Simulation summary

Formula & Space group & System & Functional & Remark & Result \\
\hline
wz-Al0.67Sc0.33N:Mg,Ti with 2.08% Mg and 2.08% Ti as percentages of all cation sites & - & no applied stress, one SQS realization with cell contents Al30Sc16TiMgN48 & r²SCAN+rVV10 & - & ε_⊥^S (static, E ⊥ c) 9.58; clamped static relative permittivity along the c axis 13.44 \\
low-density amorphous InGaZnO4 (5.24 g/cm³) with one O atom replaced by F & - & at the oxygen site bound to zinc at 1.99 and 2.00 Å and to indium at 2.05 and 2.16 Å prior to defect formation & DD-PBE0 & a learned potential made the glass; not checked against measurements; one site in one model; the ion has left its site, so it's more like an interstitial near a neutral vacancy & E_c − ε(1−/1+) 0.30 eV \\
the gas-phase dissociative electron attachment e⁻ + Ga(EtCp)Me2 → Ga(EtCp)Me⁻ (rearranged) + CH3 & - & - & ωB97M-V//ωB97X-D3(BJ) & not checked against measurements & 0 K thermochemical limit for the reaction 1.46 eV \\
non-crystalline SiO2 carrying 4.1 OH per nm² of surface & - & Si atom (in C4H13N2Si; bonded to H and 2 N, and to O of the surface) of the adsorbed product of the step O-H* + SiH(NMe2)3 → O-SiH(NMe2)2* + HNMe2, adsorbed at a surface density of 0.69 × 10¹⁴ per cm² & HSE06 ΔSCF on r²SCAN+rVV10 geometries & its lab check passed, but had no case like this; one small patch, and a learned potential made the glass; the surface is metastable, as it has a lower form; the product may have lower forms & Si 2p3/2 binding energy (referenced to the vacuum level of the adsorbate-free surface, calibrated to one measured line) 107.30 eV; ΔE_B(Si 2p3/2) relative to the substrate line -1.61 eV \\
zircon-type HfSiO4 & - & oxygen-site nitrogen, charge 0, spin 1/2, about Cs symmetry, nucleus: Hf with 7 O at 2.10 to 2.29 Å and 1 N at 2.16 Å, 2.16 Å from the atom with the most spin & r²SCAN on HSE06 geometries & - & site spin magnetisation (Voronoi-cell integration) -0.004 electrons \\
Si(111), with one Cl on each top Si atom & - & etch step Cl(g) → Cl (on the site's own Si), with the surface's Si-Si and Si-Si (the named bond) parted (the first reaction of Cl• near the Si-Si back bond of (*Si)2SiCl2; once the site has reacted with 1 Cl2), 1.15 nm² cell & rev-vdW-DF2//r²SCAN+rVV10 & not checked against measurements; an adsorbed atom starts beneath the surface; includes the strain of a crowded layer; without the halogen atom's spin-orbit coupling & energy of adsorption before the reaction step (negative if bound) -0.52 eV \\
clean (010)-oriented NiSi surface (Pnma convention, b shorter than a and c) & - & Br atom (bonded to Si, and to Ni of the surface) of intact adsorbed SiBr4, adsorbed at a surface density of 0.89 × 10¹⁴ per cm² & PBEsol ΔSCF on r²SCAN+rVV10 geometries & its lab check passed, but had no case like this; the thin slab distorts; the surface is metastable, as it has a lower form; at best metastable, as a reacted form is lower & Br 3d5/2 BE (vs. E_F, one-point calibration to experiment) 70.42 eV \\
(100) ScF3 at the fivefold site & - & reaction ScCl2* + F* + SiCl4(g) → ScCl3* + SiFCl3(g) at a top Sc atom (originally bonded to 5 F), in-plane supercell area: 1.62 nm2 & ωB97M-V//r²SCAN+rVV10 & not checked against measurements; a state may be metastable & ΔE_uptake of the ligand -0.22 eV \\
one Pd atom on free-standing monolayer 1H-WSe2 with a vacancy of one W and three of its Se neighbours (cut from the upper face) & - & - & r²SCAN+rVV10 & this method missed its lab check & −ΔE_ads at the most stable site, relative to the free atom 4.96 eV; transition-state energy for penetration relative to the free atom -4.41 eV; adsorption energy at the most stable site relative to bulk Pd, negative if more stable than the bulk -0.52 eV; formation energy of the pass-through transition state, referenced to bulk Pd 0.03 eV; ΔE at the most stable site, relative to an adatom on the defect-free sheet -2.70 eV; saddle-point energy for permeation through the sheet, relative to an adatom on the pristine sheet -2.15 eV \\
the reaction CH2CHCHCH2O* + O* → CH2CHCHCHO* + OH* on Rh(211) & - & - & non-spin-polarized r²SCAN+rVV10//rev-vdW-DF2 & the same calculation in rev-vdW-DF2 missed its lab check; these minima needn't be the lowest & intrinsic forward barrier from the minimum immediately before the transition state 0.817 eV; reverse barrier height measured from the first local minimum past the saddle point 1.123 eV \\
V2GeC MAX phase & - & at the r2SCAN equilibrium geometry & PBEsol + Boltzmann transport with a constant mean free path & not checked against measurements & orbital MR (B ⊥ I, Bλ = 100 T nm, three-axis average) 0.67 %; orbital MR (B ⊥ I, Bλ = 1000 T nm, three-axis average) 31 %; longitudinal orbital MR (three-axis average, field × mean free path = 100 T nm) 0.18 %; longitudinal orbital MR (three-axis average, field × mean free path = 1000 T nm) 5.4 % \\
pristine monoclinic HfO2(-111) & - & C atom (in C4H12NSi; bonded to 3 H and N; one of 2 alike) of reacted SiMe2(NMe2)2 (split into C4H12NSi (on Hf and O) and C2H6N (on Hf)), adsorbed at a surface density of 0.76 × 10¹⁴ per cm² & r²SCAN+rVV10 & other products may be lower & smallest bond length d(C–H) 1.09 Å; largest bonded C–H distance 1.10 Å; carbon–nitrogen bond length 1.47 Å; height above the topmost non-hydrogen atom of the adsorbate-free surface 2.2 Å \\
isolated neutral Y–Hf atom pair & - & for the lowest-energy unrestricted determinant found & scalar-relativistic MP2 & unlike r2SCAN's & number of unpaired electrons (n_α − n_β) at r = 1.6 Å 1 \\
NiAl & Pm-3m, No. 221 & aluminum-site phosphorus & RPBE + defect scattering theory & not checked against measurements & residual resistivity increase per at.% of defects, dilute limit 2.90 μΩ cm per at.% \\
polar orthorhombic (Pca21) HfO2 with Si on 6.25% of the cation sites & - & (001) film at -2% biaxial strain, one quasi-random Hf30Si2O64 cell, single domain, axis 1 the long one and 3 along the polarization as counted from fluorite & r2SCAN & not checked against measurements & d33,f along the film normal -2.31 pm/V \\
t-HfO2:Nd (P42/nmc) with 6.25% Nd on the cation sublattice and 1.56% charge-compensating V_O on the O sublattice & - & epitaxially strained to the (111) plane of the polar phase at +2% biaxial strain, in its own lowest-energy orientation, single Hf30Nd2O63 SQS & LDA & not checked against measurements; the tetragonal cell is distorted, and is tetragonal only on average; 4f levels left out & calculated band gap E_g (counting any defect levels) 4.31 eV \\
gaseous Zn(NMe2)2 & - & name: bis(dimethylamido)zinc & ωB97M-V//ωB97X-D3(BJ) & - & energy change of the cation on relaxation from the neutral geometry -0.24 eV \\
surface reaction CH3N(C)CH3_ads → CH3N(C)CH2_ads + H_ads on single-crystal Co(0001) & - & - & r²SCAN+rVV10//rev-vdW-DF2 & not checked against measurements & energy of reaction with all species adsorbed separately 0.54 eV \\
Pca2₁ ZrO2 with Al on 6.25% and W on 3.12% of the cation sites & - & zero stress, single Zr29Al2WO64 SQS, single domain, axis 1 ∥ long axis, axis 3 ∥ P (fluorite reference) & HSE06 & not checked against measurements & elastic constant C44 76 GPa; elastic constant C55 37 GPa; elastic constant C66 88 GPa \\
W/TaN/W trilayer of bcc W(110) and Ta-terminated rock-salt TaN(111), 7 atomic planes thick & - & bottom-up layer order, 6:5:6 surface meshes in the common cell, largest strain 1.3%, in-plane misorientation of close-packed rows 19° between layers 1 and 2 and 19° between layers 2 and 3 & r2SCAN & an idealized interface & d_int (lower W to TaN) 2.40 Å; closest W-N approach between the lower W and the TaN 3.77 Å; closest W-Ta approach between the lower W and the TaN 2.64 Å \\
Ru_Ta in a-Ta4N & - & averaged over sites & r2SCAN & not checked against measurements; a learned potential made the glass; sites were chosen for an easy hop of the host's atom & migration barrier into a neighboring Ta vacancy 1.35 eV \\
fluorinated rutile SnO2(110) slab with 9.3 surface F per nm² & - & top Sn atom (originally bonded to 5 O and 1 F) carrying 4 acac (the surface has 4 F fewer), in-plane supercell area: 1.29 nm2 & r²SCAN+rVV10 & a state may be metastable; crowded by its periodic images; sensitive to the slab's thickness & q_Bader(Sn) 2.66 e; net Bader charge of all ligands -2.46 e; Δz(Sn), outward positive 5.92 Å; residual coordination number of the Sn atom to the surface 0.0 \\
the gas-phase reaction [Ga(OiPr)]2 → 2 Ga(OiPr) & - & - & ωB97M(2)//PBE0-D3(BJ) & not checked against measurements & enthalpy of dissociation at 298 K 123.8 kJ mol⁻¹ \\
the gas-phase dissociative electron attachment e⁻ + RhCp(CO)(PMe3) → Rh(CO)(PMe3)⁻ + Cp & - & - & B2GP-PLYP-D3(BJ)//ωB97X-D3(BJ) & not checked against measurements & 0 K thermochemical limit for the reaction 2.56 eV \\
isolated neutral Ba–Bi atom pair & - & energies in the center-of-mass system, collision at zero impact parameter, lowest state found & scalar-relativistic ωB97M-V & not checked against measurements; lacks spin-orbit coupling, which matters here & r_min at 1 eV 2.417 Å; r_min at 3 eV 2.265 Å; r_min at 10 eV 2.007 Å; r_min at 30 eV 1.708 Å; r_min at 100 eV 1.363 Å \\
C at O's lattice site in an m-HfO2(010) stack between TiN(001) electrodes, excess O 7.5 nm⁻² & - & distance to the outermost electrode plane 1.0 Å, interface 1, neighbours: 1 Hf, 1 Ti, sheet density 9.4×10¹³ cm⁻² & r2SCAN & one site in one model; the defect moves or rebonds away from this site & number of electrons transferred from the defect to the electrode (Bader) 1.17; minimum bond length at the C atom (C–O bond) 1.36 Å; Bader partial charge of C 0.29 e \\
the aqueous cleavage of the Ge-Ge bond of GeH2(GeH3)-GeH3 (a cluster model of germanium) by NH3 & - & 3 further explicit waters, etchant at 1 mol/L, direct path with no adduct & LC-ωPBE-D3(BJ)/SMD//B3LYP-D4 & this method missed its lab check; ωB97M-V's barriers for Ge and SiGe are far above those from measured etch rates & overall free-energy barrier ΔG‡ (25 °C, largest climb from the reactants or any earlier minimum) 162.4 kJ mol⁻¹; log10 of the reaction rate per bond in 1/s from the Eyring equation at 25 °C with 1 M etchant -15.7 \\
alpha-Al2O3 & R-3c & Ge on Al's site next to a vacancy of O, in its lowest form at each charge & DD-r²SCAN & not checked against measurements & lowest principal value of the defect elastic dipole, q = +1, Fermi energy at the valence-band maximum (expansion positive) -5.2 eV; intermediate principal component of the defect elastic dipole in charge state +1, Fermi energy at the valence-band maximum, positive for a defect that expands the host 2.3 eV; P_1 in the +1 charge state for E_F = E_v (elastic dipole principal values ordered P_1 ≥ P_2 ≥ P_3, positive for dilatation of the crystal) 7.1 eV \\
model native oxide of Cu: Cu2O(100), bridging OH coverage 5.6 per nm² & - & reaction O-H* + HfCl4 → O-HfCl3* + HCl at a full inhibitor layer of (dimethylamino)trimethylsilane (bound by SiMe3(NMe2) + H* → SiC3H9* + C2H7N; 2.8 per nm²), 1.43 nm² supercell, gas pressure 10 Pa & transition-state theory on r²SCAN+rVV10 & not checked against measurements; from a constrained structure, not a true saddle; the products lie above the transition state; the separated products may be too high; with estimated vibrations & log10 of the net rate per site in s⁻¹ at 150 °C, for this reaction in the absence of competing ones -15.3; log10 of the net rate per site in s⁻¹ at 250 °C, for this reaction in the absence of competing ones -12.1; log10 of the net rate per site in s⁻¹ at 350 °C, for this reaction in the absence of competing ones -9.8 \\
isolated neutral Cd–Ta atom pair & - & lowest potential curve found, separated-atom asymptote set to zero & scalar-relativistic PBE0 & not checked against measurements & interatomic potential energy U(r) at r = 0.4 Å 7835.9 eV; interatomic potential energy U(r) at r = 0.45 Å 5404.2 eV; interatomic potential energy U(r) at r = 0.5 Å 3819.3 eV; interatomic potential energy U(r) at r = 0.6 Å 2061.4 eV; interatomic potential energy U(r) at r = 0.7 Å 1179.2 eV; interatomic potential energy U(r) at r = 0.8 Å 689.8 eV \\
wurtzite GaN & - & cobalt interstitial, charge +1, spin 1, about C3v symmetry, nucleus: N with 4 Ga at 1.94 to 1.96 Å, 5.55 Å from the atom with the most spin, mean of 3 alike & r²SCAN on HSE06 geometries & in a test radical the isotropic part was over 25% off the all-electron value & a_iso(¹⁴N) 0.71 MHz; b(¹⁴N) in A∥ = a + 2b 0.11 MHz \\
gaseous W(CO)(NH3)⁺ & - & sextet, cation of: ammine(carbonyl)tungsten & ωB97X-D3(BJ) & - & energy of zero-point vibrations 1.263 eV; lowest normal-mode frequency (harmonic) 75 cm^-1; highest harmonic vibrational frequency 3542 cm^-1 \\